Calculated properties

[HSE06 hybrid DFT] Al2BaTe4 (P4/nbm, No. 125): theoretical minimum vertical band gap = 2.330 eV
[r2SCAN meta-GGA] AuSbSn3 (P21/c, No. 14): unit-cell edge length a = 10.33 angstrom, cell length b = 4.466 angstrom, c-axis length = 12.46 angstrom, ρ = 8.007 g cm⁻³, mean nearest-neighbor separation = 2.769 angstrom, interaxial angle β in the conventional cell = 103.2 degrees
[AM05] AlBaGaSe4 (Ama2, No. 40): effective mass of electrons = 0.45 m_0
[DFT (PBEsol)] PuOF (P4/nmm), (100) surface, 9.8 Å film: maximum local spin moment = 4.278 μB
[r2SCAN meta-GGA] AlInN3Sc (P2/m, No. 10), neutral In vacancy (site 2 of 2), supercell of 48 atoms: maximum local spin moment = 0.101 μB
[DFT (PBEsol)] Cu2RuSc8 (P-1, No. 2): N(E) within ~0.4 eV of E_F = 0.842 states/eV per atom
[HISS] BrCsFeI2 (C2/m, No. 12) (remark: doubtful: it relaxed to a cell whose proportions differ from the given one's by over 8%): volume = 45 Å3/atom
[r2SCAN meta-GGA] LiS2Sn (R-3m, No. 166), neutral interstitial Li, 28-atom supercell, referenced to the pure elements (remark: doubtful: the cells may differ in a second way, such as a distortion that only some of them made, so their differences needn't come from the stated change): defect formation energy = -1.3 eV
[HISS] GeNi4Zn3 (I4/mmm, No. 139), (100) slab, 3.8 Å thick film (remark: doubtful): N(E) within ~0.2 eV of E_F = 0.342 states/eV per atom
[DFT (PBEsol)] CdGeO3 (C2/c, No. 15), (001) slab, 5.3 Å thick film: ionization potential (IP) = 6.2 eV
[evGW0@r²SCAN] CuOSY (P4/nmm, No. 129): theoretical E_g = 2.4 eV
[r²SCAN+rVV10] Al2CaO4 (P21/m, No. 11), substitutional Hg impurity at the Al site (site 2 of 2), substituted fraction x = 1/16: theoretical widest gap in the density of states around E_F = 3.518 eV, theoretical occupied-unoccupied gap = 0.824 eV
[MS-B86bl] Sc5CNCl7 (P1), close pair (remark: doubtful: it includes the strain energy of another functional's geometry): defect–defect interaction energy (negative if attractive) = 0.193 eV
[OFR2] ordered Cd0.8Zn0.2S0.8Te0.2 (R3m, No. 160), substitutional Au impurity at the Cd site (site 4 of 4), substituted fraction x = 1/16 (remark: doubtful: it includes the strain energy of another functional's geometry): energy of substitution = 2.1 eV
[SevenNet-l3i5 (machine-learned potential)] Nb12MoW3 (I4/mmm): volume = 18 Å3/atom
[vdW-DF2] AgCuNiSn (P21/m, No. 11) (remark: doubtful: it includes the strain energy of another functional's geometry): E_f = 0.2 eV atom⁻¹
[r²SCAN+rVV10] ordered Mg0.4Hg0.2Zn0.4Te (Imm2, No. 44): theoretical E_g = 1.4 eV
[r²SCAN+rVV10] O12Sc6Ta (R-3, No. 148): N(E) within ~0.4 eV of E_F = 0.578 states/eV per atom
[r²SCAN+D3(BJ)] ordered InP0.5Sb0.5 (I-42d, No. 122), (110) slab, 6.6 Å thick film: ionization potential (IP) = 5.0 eV
[vdW-DF-cx] Cl5Cs2HfI (I4mm, No. 107): volume = 33 Å3/atom
[HSE06 hybrid DFT] LaNi4Si2 (I4/mcm), (101) surface, 5.1 Å film (remark: doubtful: it includes the strain energy of another functional's geometry): E_surf = 1.4 J/m²
[DFT-LDA] bct Sn (I4/mmm), (101) surface, 7.7 Å film (remark: doubtful: it includes the strain energy of another functional's geometry): E_surf = 0.5 J/m² [experiment: Sn (I41/amd): mean surface energy 0.68 J/m² (solid at melting point)]
[DFT (PBEsol)] Cd2HgO3 (Imm2, No. 44), (010) slab, 16.2 Å thick film: ionization potential (IP) = 5.7 eV
[HSE06 hybrid DFT] Ca5VO6 (C2/m), N substituting for O (site 1 of 2), 1 in 24 (remark: not the ground state): theoretical widest gap in the density of states around E_F = 2.455 eV, theoretical occupied-unoccupied gap = 2.455 eV, net magnetic moment of the simulation cell (spin only) = 11 μB, maximum local spin moment = 2.459 μB